Relaxed structures from a DFT study of these cases:
- O on C's site with added H near the interface of SiO2 on 4H-SiC(11-20)
- O on C's site near the interface of SiO2 on 4H-SiC(11-20)

They can include metastable forms and reference structures, such as a clean host or a free molecule. Learned potentials proposed many of the starting structures, and made any amorphous part.

A periodic cell (C79H5O58Si106, net moment 1 μB), relaxed in r2SCAN:
248
Lattice="10.6618 0 0 0 10.0772 0 0.455 0.5969 26.1351" pbc="T T T"
C 8.109 2.13 0.509
Si 2.813 0.174 0.605
C 2.832 2.096 0.574
C 4.561 7.096 0.637
C 6.427 9.538 0.624
Si 8.129 0.23 0.708
Si 4.58 5.205 0.696
C 10.058 7.24 0.73
Si 6.354 7.643 0.656
C 1.094 9.532 0.742
Si 1.029 2.656 0.765
Si 6.338 2.746 0.754
C 0.946 4.551 0.765
C 6.348 4.617 0.798
Si 9.932 5.372 0.767
Si 1.182 7.689 0.878
Si 9.033 2.752 2.123
Si 0.139 0.195 2.212
Si 5.461 0.172 2.158
C 5.473 2.061 2.244
Si 3.709 2.691 2.171
C 3.698 4.575 2.221
C 7.283 7.13 2.211
Si 3.732 7.735 2.233
Si 9.059 7.793 2.224
C 3.687 9.639 2.178
C 9.029 9.68 2.219
C 0.132 2.079 2.256
C 9.04 4.643 2.251
Si 1.925 5.186 2.274
Si 7.262 5.247 2.292
C 1.996 7.056 2.359
Si 2.817 0.193 3.731
Si 8.145 0.221 3.748
C 2.809 2.085 3.726
C 8.149 2.114 3.707
C 6.374 9.642 3.715
Si 1.028 2.707 3.784
Si 6.367 2.708 3.767
C 1.033 4.588 3.805
C 6.365 4.598 3.797
Si 4.594 5.225 3.765
Si 9.927 5.239 3.791
C 4.628 7.125 3.758
C 9.933 7.14 3.771
Si 1.053 7.745 3.813
Si 6.396 7.758 3.753
C 1.044 9.635 3.75
Si 0.154 0.197 5.296
Si 5.484 0.196 5.272
C 0.147 2.088 5.315
C 5.482 2.089 5.299
Si 3.703 2.712 5.277
Si 9.036 2.722 5.279
C 3.706 4.603 5.303
C 9.037 4.609 5.317
Si 1.932 5.232 5.327
Si 7.261 5.237 5.32
C 1.942 7.128 5.339
C 7.274 7.133 5.296
Si 3.72 7.753 5.294
Si 9.045 7.763 5.305
C 3.709 9.642 5.271
C 9.035 9.653 5.287
Si 2.823 0.2 6.815
Si 8.153 0.204 6.828
C 2.817 2.095 6.818
C 8.148 2.099 6.823
Si 6.37 2.719 6.836
Si 4.599 5.238 6.842
Si 9.932 5.241 6.849
C 4.609 7.132 6.827
C 9.938 7.138 6.842
Si 6.384 7.76 6.83
C 1.045 9.648 6.836
C 6.377 9.648 6.816
Si 1.039 2.718 6.852
C 1.044 4.607 6.861
C 6.374 4.608 6.851
Si 1.053 7.76 6.863
C 3.713 9.649 8.345
Si 0.159 0.204 8.38
Si 5.487 0.205 8.358
C 0.151 2.1 8.395
C 5.482 2.1 8.37
Si 3.702 2.722 8.362
Si 9.039 2.724 8.371
C 3.71 4.611 8.381
C 9.043 4.614 8.381
Si 1.936 5.242 8.398
Si 7.268 5.246 8.38
C 1.945 7.137 8.398
C 7.281 7.139 8.367
Si 3.72 7.761 8.361
Si 9.058 7.765 8.379
C 9.044 9.653 8.367
C 2.807 2.094 9.883
C 8.147 2.103 9.91
Si 1.04 2.727 9.941
Si 6.37 2.727 9.908
C 1.049 4.618 9.94
C 6.377 4.619 9.918
Si 4.599 5.244 9.921
Si 9.938 5.246 9.914
C 4.614 7.139 9.89
C 9.958 7.14 9.919
Si 1.078 7.767 9.946
Si 6.39 7.771 9.895
C 1.051 9.654 9.916
C 6.381 9.657 9.898
Si 2.822 10.287 9.882
Si 8.158 10.284 9.905
C 5.473 2.106 11.435
Si 3.688 2.703 11.427
Si 9.035 2.728 11.447
C 3.706 4.578 11.44
C 9.041 4.619 11.447
Si 7.265 5.269 11.44
C 7.29 7.164 11.439
Si 3.759 7.822 11.406
Si 9.071 7.775 11.446
C 3.709 9.672 11.397
C 9.06 9.659 11.433
Si 5.483 10.299 11.432
C 10.803 2.113 11.501
Si 1.958 5.249 11.481
C 2.001 7.146 11.508
Si 10.83 10.288 11.464
O 4.798 7.389 12.663
C 2.763 2.055 12.907
Si 6.382 7.864 12.926
C 8.122 2.089 12.979
Si 6.354 2.739 12.961
C 1.093 4.642 13.039
C 6.359 4.615 12.986
Si 9.968 5.255 12.956
C 9.951 7.137 12.989
Si 1.071 7.778 13.044
C 1.03 9.642 12.995
C 6.42 9.713 12.97
Si 2.821 10.232 12.991
Si 8.173 10.274 12.971
Si 1.054 2.743 13.056
Si 4.517 5.03 13.062
H 3.006 7.517 14.284
C 3.817 9.738 14.348
Si 9.009 2.724 14.442
Si 7.328 5.304 14.369
C 7.248 7.165 14.442
C 5.425 2.178 14.494
Si 3.58 2.521 14.471
C 9.037 4.609 14.474
Si 9.02 7.733 14.502
C 9.046 9.581 14.488
Si 10.79 10.212 14.537
Si 5.469 10.388 14.456
C 10.761 2.043 14.596
Si 1.993 5.339 14.596
C 2.001 7.21 14.595
C 3.673 4.442 14.652
H 8.525 9.954 15.381
H 2.945 2.029 15.712
O 5.763 2.908 15.723
O 0.931 5.036 15.798
O 9.656 6.927 15.829
Si 4.265 8.93 15.834
O 6.342 5.304 15.856
Si 10.005 5.321 15.916
O 0.737 9.486 15.87
O 8.492 2.328 15.967
O 0.375 2.439 16.009
Si 4.938 4.31 15.979
O 4.808 7.352 15.996
O 5.776 9.684 15.964
Si 6.378 7.053 16.063
Si 1.683 8.2 16.201
O 3.028 8.884 16.861
Si 9.717 2.801 16.95
O 9.585 4.427 17.216
O 4.369 4.574 17.444
O 1.181 7.3 17.472
O 7.109 7.25 17.483
O 9.719 2.07 18.358
Si 7.062 7.995 18.941
Si 4.478 4.248 19.023
Si 1.434 7.632 19.039
O 5.603 8.701 18.959
O 8.386 8.929 19.036
O 3.955 2.765 19.3
O 2.992 7.946 19.337
O 6.035 4.361 19.416
O 0.411 8.84 19.381
O 3.728 10.356 19.576
O 3.6 5.298 19.85
Si 4.225 8.86 19.801
Si 9.293 2.115 19.913
O 1.18 6.355 20.016
Si 9.648 9.198 20.041
O 7.741 2.496 20.077
Si 3.281 1.648 20.233
O 7.156 7.051 20.237
O 1.682 1.872 20.271
O 9.576 0.655 20.497
Si 6.837 3.688 20.655
O 10.168 3.157 20.776
Si 2.371 5.628 20.854
Si 0.986 2.867 21.344
O 7.713 4.825 21.376
O 9.572 8.369 21.41
O 4.541 8.53 21.353
O 1.781 4.264 21.461
O 5.776 3.183 21.735
Si 7.136 6.298 21.668
O 3.705 1.691 21.79
O 2.974 6.522 22.069
O 5.609 6.28 22.216
Si 4.362 7.302 22.392
Si 4.967 2.159 22.663
O 1.002 2.203 22.831
O 8.058 6.949 22.827
Si 8.922 8.316 22.874
O 5.873 0.887 23.002
O 7.937 9.544 23.185
Si 7.166 0.663 23.942
O 8.054 2.025 23.916
O 4.388 7.902 23.887
O 4.51 2.886 24.017
O 10.042 3.75 24.029
O 10.118 8.276 23.97
Si 0.854 3.1 24.171
O 2.213 4.004 24.333
O 7.6 4.566 24.427
Si 8.641 3.299 24.732
Si 3.636 3.67 25.109
Si 3.964 8.365 25.365
Si 10.308 8.993 25.401
O 6.464 10.501 25.406
O 4.324 5.1 25.51
Si 7.785 5.808 25.489
O 7.47 7.436 25.465
O 0.976 9.967 25.513
O 3.872 10.004 25.461
O 9.156 10.131 25.519
O 0.752 2.456 25.655
H 6.017 2.91 25.725
O 9.396 5.662 25.659
O 2.479 7.754 25.695
H 1.927 5.541 26.028

A periodic cell (C79H5O58Si106, charge +3), relaxed in r2SCAN:
248
Lattice="10.6618 0 0 0 10.0772 0 0.455 0.5969 26.1351" pbc="T T T"
C 8.105 2.133 0.505
Si 2.82 0.191 0.592
C 2.834 2.104 0.563
C 4.557 7.1 0.635
Si 6.351 7.64 0.646
C 6.424 9.539 0.612
Si 8.131 0.24 0.702
Si 1.028 2.656 0.744
Si 6.333 2.748 0.739
Si 4.576 5.209 0.682
C 10.054 7.238 0.732
C 1.089 9.54 0.728
C 0.943 4.553 0.759
C 6.344 4.619 0.788
Si 9.926 5.366 0.755
Si 1.175 7.673 0.878
Si 9.027 2.748 2.108
Si 0.133 0.192 2.222
Si 5.463 0.176 2.151
C 0.133 2.076 2.248
C 5.473 2.062 2.241
Si 3.707 2.693 2.157
C 3.698 4.578 2.218
C 9.04 4.639 2.248
C 7.282 7.128 2.21
Si 3.735 7.736 2.224
Si 9.054 7.789 2.223
C 3.685 9.639 2.174
C 9.027 9.678 2.22
Si 1.92 5.183 2.263
Si 7.255 5.243 2.278
C 1.998 7.059 2.363
Si 2.822 0.193 3.729
Si 8.143 0.22 3.747
C 2.812 2.084 3.725
C 8.151 2.11 3.706
Si 6.395 7.753 3.747
C 6.373 9.637 3.714
Si 1.03 2.703 3.774
Si 6.365 2.707 3.757
C 1.034 4.585 3.803
C 6.366 4.594 3.794
Si 4.592 5.223 3.755
Si 9.924 5.234 3.782
C 4.626 7.122 3.759
C 9.932 7.135 3.771
Si 1.053 7.741 3.814
C 1.047 9.631 3.751
Si 0.155 0.194 5.295
Si 5.486 0.192 5.269
C 0.15 2.083 5.315
C 5.485 2.083 5.3
Si 3.707 2.709 5.268
Si 9.038 2.718 5.269
C 3.709 4.597 5.302
C 9.04 4.604 5.317
Si 1.935 5.227 5.318
Si 7.263 5.232 5.309
C 1.944 7.122 5.343
C 7.274 7.127 5.299
Si 3.721 7.748 5.289
Si 9.045 7.757 5.301
C 3.712 9.636 5.277
C 9.037 9.647 5.288
Si 2.824 0.195 6.813
Si 8.155 0.199 6.825
C 2.821 2.087 6.821
C 8.153 2.091 6.826
Si 1.044 2.713 6.842
Si 6.377 2.713 6.825
Si 4.604 5.23 6.829
Si 9.936 5.235 6.84
C 4.611 7.125 6.834
C 9.939 7.131 6.845
Si 6.386 7.753 6.825
C 1.047 9.641 6.84
C 6.38 9.639 6.821
C 1.049 4.601 6.862
C 6.379 4.601 6.851
Si 1.052 7.754 6.856
Si 3.718 7.756 8.349
Si 0.16 0.2 8.373
Si 5.49 0.197 8.352
C 0.157 2.092 8.398
C 5.487 2.089 8.372
Si 3.71 2.711 8.35
Si 9.045 2.717 8.362
C 3.716 4.6 8.38
C 9.051 4.605 8.383
Si 1.941 5.234 8.386
Si 7.277 5.235 8.367
C 1.946 7.13 8.406
C 7.281 7.129 8.376
Si 9.058 7.758 8.372
C 3.715 9.641 8.36
C 9.046 9.645 8.374
C 2.82 2.089 9.9
C 8.15 2.094 9.913
Si 1.041 2.719 9.933
Si 6.378 2.712 9.894
C 1.062 4.608 9.941
C 6.387 4.604 9.919
Si 4.615 5.23 9.894
Si 9.948 5.235 9.905
C 4.621 7.125 9.899
C 9.955 7.131 9.925
Si 1.065 7.765 9.931
Si 6.397 7.764 9.889
C 6.381 9.644 9.908
C 1.049 9.651 9.928
Si 2.825 10.268 9.887
Si 8.159 10.278 9.9
C 5.472 2.089 11.444
Si 3.697 2.708 11.418
Si 9.034 2.717 11.444
Si 7.297 5.245 11.419
C 7.289 7.141 11.449
Si 3.713 7.757 11.364
Si 9.079 7.772 11.444
C 3.718 9.619 11.448
C 9.046 9.652 11.445
Si 5.485 10.277 11.428
C 10.801 2.114 11.503
C 3.73 4.618 11.463
C 9.06 4.608 11.451
Si 1.947 5.236 11.473
C 1.982 7.131 11.516
Si 10.814 10.295 11.459
O 4.777 7.001 12.739
C 2.762 2.062 12.91
C 8.108 2.071 12.993
Si 6.363 2.729 12.95
C 6.39 4.62 12.99
C 1.109 4.652 13.048
Si 4.622 5.196 12.976
Si 9.981 5.253 12.961
C 9.954 7.138 12.998
Si 6.433 7.77 12.958
C 6.376 9.64 12.996
C 1.011 9.664 12.999
Si 8.162 10.246 12.987
Si 2.776 10.253 12.976
Si 1.033 2.749 13.056
Si 1.076 7.805 13.051
H 4.093 8.588 13.752
C 3.826 9.491 14.29
Si 3.585 2.693 14.389
Si 7.373 5.276 14.395
C 5.375 2.175 14.459
Si 9.011 2.719 14.457
C 9.072 4.601 14.485
C 7.273 7.134 14.481
Si 9.048 7.723 14.529
C 9.037 9.573 14.508
Si 10.772 10.232 14.549
Si 5.471 10.386 14.466
C 10.762 2.051 14.593
C 3.759 4.623 14.561
Si 2.011 5.4 14.588
C 1.875 7.258 14.643
H 8.529 9.945 15.41
H 2.979 2.233 15.662
O 5.684 2.885 15.702
O 0.99 5.057 15.81
O 9.676 6.917 15.845
O 6.38 5.269 15.883
Si 10.047 5.315 15.942
O 0.751 9.555 15.884
O 8.498 2.332 15.977
O 0.383 2.465 15.987
Si 4.946 4.337 15.988
O 4.871 7.385 16.045
Si 4.289 8.921 15.984
O 5.685 9.825 16.023
Si 6.435 7.002 16.128
Si 1.662 8.258 16.249
O 3.007 8.986 16.904
Si 9.732 2.791 16.972
O 9.622 4.42 17.225
O 4.332 4.59 17.419
O 7.163 7.235 17.517
O 1.193 7.335 17.493
O 9.757 2.036 18.355
O 5.569 8.648 18.913
Si 4.45 4.269 19.024
Si 7.055 8 18.987
Si 1.41 7.66 19.085
O 8.352 8.962 19.055
O 3.907 2.793 19.276
O 6.015 4.377 19.379
O 2.961 8.002 19.353
O 0.369 8.858 19.375
O 3.801 10.385 19.578
O 3.584 5.346 19.819
Si 4.228 8.869 19.82
Si 9.296 2.123 19.913
O 7.748 2.531 19.998
O 1.164 6.371 20.036
Si 9.618 9.218 20.065
Si 3.279 1.658 20.23
O 1.674 1.841 20.262
O 7.143 7.067 20.277
O 9.548 0.671 20.526
Si 6.833 3.697 20.614
O 10.178 3.17 20.756
Si 2.365 5.633 20.858
Si 0.992 2.856 21.329
O 1.805 4.246 21.433
O 7.708 4.821 21.355
O 9.552 8.366 21.416
O 4.568 8.515 21.353
O 5.78 3.162 21.685
Si 7.134 6.283 21.695
O 3.689 1.717 21.788
O 2.974 6.521 22.07
O 5.608 6.258 22.241
Si 4.366 7.289 22.397
Si 4.967 2.17 22.644
O 0.995 2.202 22.82
O 8.065 6.924 22.852
Si 8.913 8.303 22.884
O 5.858 0.889 22.997
O 7.922 9.524 23.205
Si 7.151 0.659 23.928
O 8.05 2.014 23.915
O 4.388 7.903 23.887
O 4.53 2.916 23.998
O 10.038 3.752 24.025
O 10.121 8.272 23.971
Si 0.85 3.1 24.154
O 2.207 4.006 24.327
O 7.59 4.559 24.421
Si 8.636 3.296 24.711
Si 3.638 3.682 25.084
Si 3.962 8.369 25.356
Si 10.297 8.979 25.399
O 6.462 10.501 25.407
O 4.313 5.112 25.505
Si 7.781 5.809 25.468
O 7.471 7.44 25.464
O 0.978 9.971 25.537
O 3.866 10.008 25.458
O 9.175 10.139 25.527
O 0.75 2.451 25.643
H 6.01 2.9 25.719
O 9.391 5.665 25.651
O 2.473 7.763 25.697
H 1.923 5.541 26.019

A periodic cell (C79H5O58Si106, charge +2, net moment 1 μB), relaxed in r2SCAN:
248
Lattice="10.6618 0 0 0 10.0772 0 0.455 0.5969 26.1351" pbc="T T T"
C 8.11 2.127 0.507
Si 2.815 0.173 0.6
C 2.837 2.094 0.567
C 4.562 7.095 0.64
C 6.427 9.536 0.622
Si 8.129 0.229 0.703
Si 6.339 2.743 0.748
Si 4.582 5.204 0.691
C 10.059 7.237 0.731
Si 6.354 7.641 0.651
C 1.096 9.53 0.741
Si 1.033 2.653 0.757
C 0.948 4.548 0.762
C 6.349 4.614 0.795
Si 9.934 5.369 0.759
Si 1.183 7.686 0.875
Si 9.035 2.748 2.112
Si 0.14 0.192 2.206
Si 5.462 0.169 2.153
C 5.476 2.057 2.244
Si 3.713 2.688 2.162
C 3.7 4.571 2.221
C 9.041 4.639 2.249
C 7.284 7.127 2.212
Si 3.733 7.732 2.229
Si 9.059 7.79 2.217
C 3.689 9.636 2.18
C 9.03 9.677 2.219
C 0.135 2.076 2.254
Si 1.927 5.183 2.266
Si 7.264 5.243 2.283
C 1.997 7.053 2.361
Si 2.818 0.189 3.725
Si 8.145 0.217 3.74
C 2.812 2.081 3.726
C 8.152 2.11 3.707
Si 6.396 7.754 3.745
C 6.375 9.637 3.718
Si 1.031 2.702 3.775
Si 6.37 2.704 3.758
C 1.035 4.583 3.804
C 6.367 4.593 3.797
Si 4.596 5.22 3.755
Si 9.928 5.234 3.78
C 4.629 7.12 3.762
C 9.933 7.135 3.773
Si 1.053 7.741 3.805
C 1.046 9.63 3.752
Si 0.154 0.192 5.287
Si 5.486 0.191 5.263
C 0.15 2.082 5.316
C 5.485 2.083 5.3
Si 3.707 2.707 5.266
Si 9.039 2.717 5.267
C 3.708 4.596 5.303
C 9.04 4.603 5.317
Si 1.935 5.227 5.315
Si 7.265 5.232 5.308
C 1.943 7.122 5.341
C 7.274 7.127 5.3
Si 3.72 7.748 5.285
Si 9.045 7.758 5.295
C 3.711 9.636 5.278
C 9.036 9.648 5.289
Si 2.822 0.194 6.807
Si 8.154 0.198 6.818
C 2.819 2.087 6.822
C 8.151 2.092 6.826
Si 1.042 2.712 6.839
Si 6.375 2.712 6.822
Si 4.604 5.23 6.826
Si 9.935 5.235 6.836
C 4.61 7.125 6.834
C 9.938 7.131 6.845
Si 6.385 7.754 6.82
C 1.046 9.641 6.84
C 6.378 9.64 6.822
C 1.047 4.601 6.862
C 6.377 4.601 6.851
Si 1.051 7.754 6.851
Si 5.489 0.197 8.347
Si 3.708 2.711 8.348
Si 3.716 7.757 8.345
Si 0.159 0.199 8.368
C 0.155 2.093 8.398
C 5.484 2.09 8.372
Si 9.042 2.716 8.359
C 3.714 4.6 8.38
C 9.049 4.605 8.383
Si 1.94 5.234 8.382
Si 7.276 5.235 8.363
C 1.945 7.13 8.405
C 7.279 7.13 8.375
Si 9.056 7.759 8.367
C 3.714 9.642 8.36
C 9.044 9.645 8.373
C 2.818 2.09 9.9
C 8.147 2.094 9.913
Si 1.038 2.719 9.931
Si 6.375 2.712 9.891
C 1.06 4.609 9.94
C 6.384 4.605 9.918
Si 4.612 5.231 9.891
Si 9.945 5.235 9.901
C 4.619 7.126 9.899
C 9.953 7.131 9.924
Si 1.064 7.765 9.927
Si 6.395 7.765 9.885
C 6.379 9.646 9.907
C 1.049 9.651 9.927
Si 2.824 10.268 9.884
Si 8.158 10.277 9.896
C 5.47 2.091 11.443
Si 3.695 2.709 11.416
Si 9.032 2.716 11.441
C 9.057 4.608 11.449
Si 7.294 5.247 11.415
C 7.286 7.143 11.446
Si 3.71 7.76 11.361
Si 9.076 7.771 11.441
C 3.716 9.622 11.45
C 9.048 9.652 11.443
Si 5.485 10.277 11.426
C 10.799 2.113 11.504
C 3.728 4.62 11.462
Si 1.944 5.236 11.471
C 1.98 7.132 11.517
Si 10.815 10.292 11.455
O 4.774 7.005 12.743
C 2.759 2.067 12.91
Si 6.361 2.732 12.947
C 8.106 2.072 12.991
C 6.387 4.624 12.988
C 1.104 4.65 13.047
Si 4.619 5.2 12.974
Si 9.976 5.253 12.956
C 9.951 7.137 12.993
Si 1.065 7.802 13.044
Si 6.432 7.774 12.953
C 6.384 9.642 12.992
C 1.013 9.662 12.998
Si 8.164 10.245 12.979
Si 2.775 10.257 12.979
Si 1.03 2.748 13.054
H 4.078 8.606 13.767
C 3.835 9.527 14.293
Si 3.587 2.693 14.386
Si 7.368 5.279 14.392
C 5.376 2.183 14.452
Si 9.008 2.716 14.454
C 9.067 4.6 14.483
C 7.272 7.137 14.477
Si 9.047 7.721 14.521
C 9.037 9.571 14.504
Si 10.771 10.229 14.545
Si 5.471 10.391 14.454
C 10.759 2.048 14.592
C 3.755 4.625 14.559
Si 2.002 5.389 14.587
C 1.867 7.247 14.645
H 8.525 9.943 15.403
H 2.982 2.239 15.662
O 5.689 2.895 15.698
O 0.983 5.042 15.809
O 9.68 6.914 15.838
O 6.372 5.281 15.882
Si 10.044 5.31 15.936
O 0.746 9.549 15.882
O 8.494 2.33 15.976
O 0.379 2.452 15.992
Si 4.943 4.341 15.984
O 4.865 7.404 16.032
Si 4.285 8.945 15.976
O 5.689 9.837 16.021
Si 6.427 7.014 16.118
Si 1.661 8.254 16.248
O 3.005 8.98 16.904
Si 9.729 2.787 16.969
O 9.616 4.417 17.222
O 4.33 4.589 17.418
O 7.154 7.247 17.509
O 1.19 7.334 17.495
O 9.752 2.039 18.357
O 5.565 8.653 18.917
Si 4.448 4.268 19.022
Si 7.05 8.002 18.984
Si 1.405 7.66 19.086
O 8.347 8.965 19.056
O 3.904 2.793 19.279
O 6.013 4.374 19.376
O 2.955 8.005 19.356
O 0.363 8.857 19.374
O 3.795 10.387 19.579
O 3.581 5.346 19.815
Si 4.223 8.871 19.824
Si 9.295 2.125 19.916
O 7.747 2.533 19.999
O 1.162 6.37 20.035
Si 9.613 9.217 20.07
Si 3.279 1.659 20.238
O 1.674 1.842 20.268
O 7.14 7.062 20.266
O 9.546 0.672 20.525
Si 6.829 3.697 20.617
O 10.179 3.169 20.758
Si 2.364 5.633 20.858
Si 0.991 2.855 21.339
O 7.706 4.823 21.35
O 1.804 4.246 21.43
O 9.549 8.364 21.418
O 4.563 8.517 21.356
O 5.774 3.164 21.682
Si 7.131 6.285 21.692
O 3.695 1.714 21.792
O 2.972 6.524 22.067
O 5.603 6.257 22.228
Si 4.365 7.291 22.403
Si 4.972 2.169 22.654
O 0.998 2.201 22.825
O 8.06 6.929 22.844
Si 8.911 8.307 22.892
O 5.868 0.893 22.997
O 7.918 9.528 23.194
Si 7.157 0.66 23.941
O 8.053 2.018 23.912
O 4.393 7.899 23.89
O 4.534 2.919 24
O 10.042 3.746 24.025
O 10.118 8.271 23.971
Si 0.853 3.095 24.168
O 2.214 3.996 24.326
O 7.597 4.56 24.424
Si 8.641 3.293 24.724
Si 3.641 3.674 25.099
Si 3.965 8.363 25.366
Si 10.31 8.991 25.399
O 6.459 10.504 25.409
O 4.319 5.105 25.51
Si 7.785 5.804 25.482
O 7.471 7.433 25.465
O 0.98 9.963 25.515
O 3.875 10.001 25.462
O 9.158 10.128 25.52
O 0.751 2.451 25.653
H 6.014 2.903 25.725
O 9.396 5.657 25.656
O 2.481 7.748 25.698
H 1.929 5.539 26.025

A periodic cell (C79H5O58Si106, charge +1), relaxed in r2SCAN:
248
Lattice="10.6618 0 0 0 10.0772 0 0.455 0.5969 26.1351" pbc="T T T"
C 8.108 2.128 0.507
Si 2.812 0.173 0.603
C 2.832 2.094 0.57
C 4.559 7.094 0.638
C 6.424 9.537 0.619
Si 8.126 0.229 0.704
Si 6.337 2.743 0.749
Si 4.579 5.203 0.692
C 10.057 7.238 0.73
Si 6.351 7.641 0.651
C 1.093 9.53 0.742
Si 1.029 2.653 0.757
C 0.945 4.549 0.762
C 6.347 4.615 0.795
Si 9.931 5.369 0.761
Si 1.18 7.687 0.875
Si 9.032 2.749 2.116
Si 0.137 0.193 2.208
Si 5.46 0.17 2.153
C 5.473 2.058 2.243
Si 3.709 2.688 2.165
C 3.697 4.572 2.221
C 9.039 4.64 2.249
C 7.281 7.127 2.211
Si 3.73 7.732 2.23
Si 9.057 7.791 2.219
C 3.686 9.636 2.18
C 9.027 9.678 2.218
C 0.131 2.076 2.253
Si 1.924 5.183 2.268
Si 7.26 5.244 2.285
C 1.995 7.053 2.359
Si 2.815 0.189 3.729
Si 8.143 0.218 3.743
C 2.809 2.082 3.727
C 8.148 2.11 3.707
Si 6.393 7.755 3.748
C 6.372 9.638 3.717
Si 1.027 2.703 3.778
Si 6.366 2.705 3.761
C 1.032 4.585 3.803
C 6.364 4.594 3.796
Si 4.593 5.222 3.759
Si 9.925 5.235 3.784
C 4.626 7.121 3.76
C 9.93 7.137 3.771
Si 1.05 7.742 3.808
C 1.043 9.631 3.751
Si 0.152 0.193 5.291
Si 5.483 0.192 5.267
C 0.147 2.084 5.316
C 5.482 2.084 5.3
Si 3.703 2.708 5.272
Si 9.036 2.718 5.271
C 3.705 4.598 5.303
C 9.037 4.605 5.316
Si 1.931 5.228 5.319
Si 7.261 5.233 5.312
C 1.94 7.124 5.338
C 7.271 7.129 5.298
Si 3.717 7.749 5.289
Si 9.042 7.759 5.299
C 3.708 9.638 5.277
C 9.033 9.649 5.288
Si 2.819 0.196 6.814
Si 8.152 0.2 6.823
C 2.816 2.09 6.822
C 8.148 2.093 6.824
Si 1.039 2.714 6.846
Si 6.372 2.713 6.828
Si 4.599 5.232 6.832
Si 9.932 5.237 6.84
C 4.606 7.127 6.833
C 9.935 7.133 6.842
Si 6.382 7.755 6.824
C 1.043 9.643 6.839
C 6.375 9.642 6.82
C 1.044 4.602 6.86
C 6.374 4.603 6.85
Si 1.049 7.755 6.855
Si 0.158 0.2 8.376
Si 5.486 0.199 8.353
C 0.153 2.094 8.398
C 5.482 2.093 8.371
Si 3.704 2.714 8.356
Si 9.039 2.718 8.364
C 3.711 4.603 8.38
C 9.045 4.607 8.38
Si 1.935 5.237 8.388
Si 7.272 5.238 8.369
C 1.94 7.133 8.399
C 7.275 7.133 8.372
Si 3.711 7.758 8.353
Si 9.054 7.76 8.372
C 3.711 9.645 8.359
C 9.042 9.647 8.37
C 2.817 2.093 9.902
C 8.145 2.096 9.91
Si 1.036 2.721 9.94
Si 6.372 2.715 9.898
C 1.057 4.61 9.937
C 6.38 4.608 9.916
Si 4.607 5.237 9.901
Si 9.943 5.237 9.905
C 4.613 7.132 9.899
C 9.949 7.133 9.918
Si 1.063 7.763 9.938
Si 6.389 7.768 9.889
C 6.377 9.65 9.906
C 1.049 9.653 9.924
Si 2.823 10.269 9.893
Si 8.158 10.279 9.902
C 5.468 2.096 11.443
Si 3.692 2.718 11.425
Si 9.034 2.719 11.443
C 9.052 4.609 11.444
Si 7.291 5.253 11.418
C 7.281 7.147 11.436
Si 3.7 7.76 11.377
Si 9.076 7.769 11.446
C 3.714 9.625 11.449
C 9.05 9.653 11.437
Si 5.483 10.28 11.434
C 10.8 2.113 11.506
C 3.726 4.627 11.465
Si 1.938 5.246 11.479
C 1.97 7.135 11.503
Si 10.821 10.287 11.467
O 4.778 7.015 12.733
C 2.759 2.077 12.912
Si 6.43 7.781 12.949
C 8.106 2.072 12.983
Si 6.362 2.74 12.95
C 6.383 4.633 12.986
C 1.101 4.659 13.045
Si 4.607 5.21 12.991
Si 9.979 5.264 12.953
C 9.948 7.14 12.975
C 6.393 9.648 12.987
C 1.017 9.655 12.996
Si 8.171 10.242 12.979
Si 2.771 10.265 12.987
Si 1.032 2.763 13.065
Si 1.1 7.776 13.102
H 4.039 8.63 13.789
C 3.857 9.584 14.283
Si 3.589 2.704 14.393
Si 9.01 2.716 14.446
Si 7.373 5.285 14.39
C 5.385 2.195 14.458
C 9.068 4.595 14.475
C 7.276 7.143 14.465
Si 9.062 7.711 14.514
C 9.044 9.565 14.499
Si 10.783 10.216 14.545
Si 5.486 10.404 14.46
C 10.757 2.039 14.595
C 3.745 4.628 14.565
Si 1.977 5.466 14.603
C 1.913 7.255 14.62
H 8.532 9.937 15.399
H 2.985 2.237 15.664
O 5.701 2.914 15.699
O 0.983 4.975 15.815
O 9.64 6.89 15.848
O 6.378 5.294 15.882
Si 10.059 5.3 15.931
Si 4.26 8.942 15.947
O 0.758 9.538 15.876
O 8.479 2.326 15.963
O 0.363 2.414 16.009
Si 4.943 4.358 15.97
O 4.87 7.407 16.019
O 5.69 9.82 16.017
Si 6.429 7.031 16.102
Si 1.671 8.199 16.156
O 2.993 8.962 16.887
Si 9.711 2.78 16.959
O 9.601 4.406 17.216
O 4.351 4.594 17.422
O 1.202 7.316 17.459
O 7.15 7.26 17.504
O 9.702 2.038 18.355
O 5.599 8.692 18.939
Si 4.47 4.256 19.012
Si 1.437 7.646 19.029
Si 7.07 8.011 18.97
O 8.382 8.954 19.053
O 3.93 2.779 19.273
O 2.994 7.968 19.334
O 6.035 4.351 19.381
O 0.406 8.846 19.372
O 3.762 10.372 19.574
O 3.612 5.319 19.836
Si 4.232 8.868 19.808
Si 9.292 2.111 19.92
O 1.187 6.363 20
O 7.74 2.494 20.069
Si 9.655 9.207 20.055
Si 3.28 1.657 20.226
O 1.68 1.864 20.261
O 7.152 7.062 20.254
O 9.586 0.661 20.52
Si 6.832 3.689 20.637
O 10.174 3.168 20.754
Si 2.375 5.637 20.842
Si 0.989 2.87 21.33
O 1.794 4.263 21.435
O 7.708 4.825 21.358
O 9.574 8.363 21.413
O 4.559 8.527 21.351
O 5.763 3.192 21.71
Si 7.136 6.293 21.68
O 3.7 1.707 21.782
O 2.975 6.528 22.059
O 5.61 6.273 22.225
Si 4.364 7.3 22.392
Si 4.968 2.168 22.653
O 0.999 2.211 22.819
O 8.066 6.938 22.834
Si 8.922 8.311 22.878
O 5.876 0.897 22.99
O 7.931 9.535 23.185
Si 7.164 0.661 23.935
O 8.058 2.02 23.913
O 4.386 7.903 23.886
O 4.518 2.894 24.01
O 10.041 3.751 24.026
O 10.12 8.273 23.971
Si 0.853 3.101 24.163
O 2.213 4.002 24.328
O 7.597 4.561 24.424
Si 8.641 3.296 24.726
Si 3.637 3.67 25.102
Si 3.962 8.363 25.362
Si 10.308 8.991 25.399
O 6.461 10.501 25.401
O 4.321 5.1 25.509
Si 7.783 5.805 25.483
O 7.467 7.433 25.464
O 0.977 9.964 25.514
O 3.872 10.001 25.463
O 9.156 10.128 25.52
O 0.752 2.453 25.648
H 6.015 2.904 25.724
O 9.393 5.66 25.657
O 2.478 7.75 25.696
H 1.926 5.539 26.025
